Calculated properties

formula, theory, interfacial separation [angstrom]
Fe(110) in contact with MgF2(101), r²SCAN+rVV10, 2.14
Ni(001) in contact with KTaO3(110), r²SCAN+rVV10, 1.50